| crystal | space group | system | theory | intraband plasma frequency [eV] |
|---|---|---|---|---|
| lithium magnesium mercury silicide LiMg4HgSi | P4/mmm, no. 123 | wavelength: 200, thickness: 10 | r²SCAN, from the optical spectrum | 4.12 |